Computed values

* RbPdAu3C6N6 (P312), on the lattice of KPdAu3C6N6: vdW-DF2 (remark: doubtful: the average over energy may be far from the value at the Fermi level itself, and can even change the other way) average DOS within approximately ±0.4 eV of the Fermi level 0.330 states/eV per atom
* Fe2CoPt2Ni3 (Pmmm), -1.5% uniaxial strain along [100]: PBEsol average DOS within approximately ±0.2 eV of the Fermi level 0.685 states/eV per atom, spin polarisation in the vicinity of the Fermi level -42.91 %, largest local magnetic moment (spin contribution) 2.910 μ_B, energy relative to the unstrained structure 1.801 meV/atom, uniaxial stress (+ tensile, − compressive) -2.855 GPa
* Hf2RuPdP2 (P-4m2): LDA atomic volume 17.0 Å^3/atom
* Co9B2Ge4 (I-42m), +1.5% uniaxial strain along [001]: PBEsol average DOS within approximately ±0.4 eV of the Fermi level 0.864 states/eV per atom, spin polarisation in the vicinity of the Fermi level -22.26 %, largest local magnetic moment (spin contribution) 0.556 μ_B, energy relative to the unstrained structure 1.329 meV/atom, uniaxial stress (+ tensile, − compressive) 3.273 GPa
* Bi3InS6 (R3m): rMS-RPBEl (remark: doubtful: it includes the strain energy of another functional's geometry) formation energy from the elements -0.26 eV atom⁻¹
* ScAsO4 (P2_1/c): SevenNet-l3i5 (machine-learned potential) atomic volume 10.7 Å^3/atom
* Pb2Hf2ZrO8 (C2/m): HSE06 calculated bandgap 4.49 eV
* K2Li4SbAs (Pmm2): PBEsol strong-absorption onset (α = 10 μm⁻¹) 2.103 eV, R at 589 nm 32.38 %, refractive index n (λ = 589 nm) 3.574, k (589 nm) 0.471, refractive index n (λ = 193 nm) 0.831, k (193 nm) 1.447
* In2Ga2ZnCuO8 (Pm): HSE06 magnetic moment 0.07 μB per atom
* Nb2Ga3 (P-1): r2SCAN-L atomic volume 16.4 Å^3/atom
* Ca8Ni3Pt (Pm): HSE06 calculated bandgap 0.00 eV
* Co6IrPt (P4/mmm): TM (remark: doubtful: it includes the strain energy of another functional's geometry) formation energy from the elements 0.02 eV atom⁻¹
* Al2TeO6 (P-31m): PET-OMat-S+D3(BJ) (machine-learned potential) (remark: without LO-TO splitting) highest phonon wavenumber at q = 0 (without LO–TO splitting) 739 cm^-1
* Zr2Co2Li (Immm), -1% uniaxial strain along [010]: PBEsol (remark: doubtful: the average over energy may be far from the value at the Fermi level itself, and can even change the other way) average DOS within approximately ±0.2 eV of the Fermi level 0.800 states/eV per atom
* Nb2W2CN2 (C2), Imm2 order: HSE06 calculated bandgap 0.00 eV
* Al8Pb (I4/mmm), on the lattice of Al8Ge: HSE06 calculated bandgap 0.00 eV
* Ti8NiHg3 (P4/mmm), on the lattice of Ti8NiZn3: HSE06 average DOS within approximately ±0.4 eV of the Fermi level 0.589 states/eV per atom
* WTiSe4 (Cmmm): OFR2 average DOS within approximately ±0.2 eV of the Fermi level 0.734 states/eV per atom
* K2InScI6 (R3): PBEsol formation energy from the elements -1.33 eV atom⁻¹
* CsLuZnF6 (P312): PET-MAD-S 1.6+D3(BJ) (machine-learned potential) stiffness matrix element C44 13.06 GPa, polycrystalline Poisson's ratio ν (Hill average) 0.357, longitudinal wave velocity of the polycrystalline aggregate 3.187 km/s, polycrystalline shear wave velocity 1.502 km/s, Debye temperature derived from elastic moduli 187.8 K
* TiTa2Mo4 (C2/m): EAM (force field) atomic volume 16.4 Å^3/atom
* Zn2Si2PSb2As (P1), P1 order with 67% unlike pairs: PET-MAD-S 1.6 (machine-learned potential) atomic volume 23.6 Å^3/atom
* AgPd2Zn (Fm-3m): LDA formation energy from the elements -0.32 eV atom⁻¹
* CaIrSn2 (Cmcm): PBEsol average DOS within approximately ±0.2 eV of the Fermi level 0.369 states/eV per atom
* MgNi2O3 (C2/m): vdW-DF-cx calculated bandgap 0.00 eV
* Pd6NiAl2 (Fmmm): PBEsol+SOC calculated bandgap 0.00 eV
* Y4SnGeSe2 (P2/m): r2SCAN (remark: doubtful: two programs disagree under PBEsol) k (589 nm) 1.728
* CdHg3Zn4Se8 (P3m1), -1.6% biaxial strain in the (10-10) plane: Hartree-Fock energy relative to the unstrained structure 4.251 meV/atom, average of the two in-plane principal stresses (tension taken as positive) -1.518 GPa
* ZrMnGaC (P-6m2): r2SCAN (remark: doubtful) formation energy from the elements -0.39 eV atom⁻¹
* In4MnPd5 (P4/mmm): HSE06 (remark: not the ground state) formation energy from the elements -0.72 eV atom⁻¹
* MgCuAgI4 (Ama2): PBEsol effective mass of electrons 0.22 m_0
* Na2SeO4 (Cmcm): HSE06@PBE calculated lowest direct bandgap 5.485 eV